Simulation summary

We ran MS2 on Ga_Al⁰ (site 2 of 3) in triclinic Ga3Al3PAs5 in P1 (24-atom cell, from the pure elements) (remark: doubtful: it includes the strain energy of another functional's geometry) and found that its E_form is 0.50 eV.
We ran SevenNet-l3i5 (machine-learned potential) on a neutral Sn-on-Sc antisite (site 1 of 2) in Sc4SnBiN2 in P-6m2 (32-atom cell, from the pure elements) and found that its E_form is 3.69 eV.
We ran PBEsol on Ti_Ta⁰ in hexagonal Ti6TaAlC4 in P-6m2 (48-atom cell, from the pure elements) and found that its E_form is -0.11 eV.
We ran LDA on Se_S⁰ in hexagonal MoVS2Se2 in P-6m2 (24-atom cell, from the pure elements) (remark: doubtful: it includes the strain energy of another functional's geometry) and found that its E_form is 0.34 eV.
When V_Zn⁰ (site 1 of 2) in orthorhombic MgZnO2 in C222 (24-atom cell, from the pure elements) is calculated with PBEsol+D3 (remark: doubtful: it includes the strain energy of another functional's geometry), the E_form is 6.19 eV.
When a neutral C vacancy in Ge7C in P-43m (32-atom cell, C-rich) is calculated with MACE-MPA-0 (machine-learned potential), the E_form is -0.42 eV.
We ran HSE06 on In_Al⁰ (site 2 of 2) in tetragonal InAl3Sb4 in I-42m (32-atom cell, from the pure elements) (remark: doubtful: it includes the strain energy of another functional's geometry) and found that its E_form is 0.21 eV.
When C_i⁰ in tetragonal ScZr3Sn2 in P-4m2 (24-atom cell, from the pure elements) is calculated with r2SCAN, the E_form is -0.98 eV.
When a neutral H interstitial in MgIn2HfO6 in R3 (40-atom cell, from the pure elements) is calculated with optB86b-vdW (remark: doubtful: it includes the strain energy of another functional's geometry), the E_form is 1.48 eV.
We ran PBEsol on V_Hf⁰ in tetragonal HfIn2 in P4/mmm (24-atom cell, Hf-rich) and found that its E_form is 1.56 eV.
When V_Nb⁰ (site 2 of 2) in orthorhombic Ti4Nb3Pd in Pmmm (32-atom cell, from the pure elements) is calculated with HSE06 (remark: doubtful: it includes the strain energy of another functional's geometry), the E_form is 1.26 eV.
We ran PET-OMAD-S (machine-learned potential) on Al_Zr⁰ in tetragonal Hf2ZrAl in P4/mmm (32-atom cell, from the pure elements) and found that its E_form is -0.03 eV.
When La_i⁰ in monoclinic Ca2LaAl9 in C2/m (36-atom cell, from the pure elements) is calculated with HSE06 (remark: doubtful: it includes the strain energy of another functional's geometry), the E_form is 2.61 eV.
We ran PET-OMAD-S (machine-learned potential) on V_Al⁰ in hexagonal YCuAl in P-62m (27-atom cell, from the pure elements) and found that its E_form is 1.94 eV.
When V_Ti⁰ (site 3 of 4) in triclinic Ti8ZnSb2 in P-1 (33-atom cell, from the pure elements) is calculated with HSE06 (remark: doubtful: it includes the strain energy of another functional's geometry), the E_form is 1.79 eV.
We ran PBEsol on Ti_Ga⁰ in rhombohedral Ti5Ga2C3 in R-3m (40-atom cell, from the pure elements) and found that its E_form is 1.53 eV.